{"formula": "the reaction MoCp(CO)2(NO)* → Mo(CO)2(NO)* + (Cp)* on Mo(111)", "xc": "harmonic transition-state theory on RPBE//rev-vdW-DF2", "remark": "it probably has a faster way to split", "log10 of the forward rate constant in s⁻¹ at 200 °C": 7.5, "log10 of the forward rate constant in s⁻¹ at 300 °C": 8.6, "log10 of the forward rate constant in s⁻¹ at 400 °C": 9.4, "log10(k_rev/s⁻¹) at 300 °C, per site at unit coverages": 4.2, "log10 of the probability of reaction per surface impingement from the gas at 300 °C": 0.0}
{"formula": "elementary step BF(ads) + H(ads) → HF(ads) + B(ads) on Ru(0001)", "xc": "harmonic transition-state theory on r2SCAN+rVV10//rev-vdW-DF2", "remark": "the same calculation in rev-vdW-DF2 missed its lab check on barriers", "log10 of the forward rate constant in site⁻¹ s⁻¹ at 200 °C and unit coverages": -14.2, "log10 of the forward rate constant in site⁻¹ s⁻¹ at 300 °C and unit coverages": -9.4, "log10 of the forward rate constant in site⁻¹ s⁻¹ at 400 °C and unit coverages": -6.0, "log10(k_rev/s⁻¹) at 300 °C, per site at unit coverages": 8.6}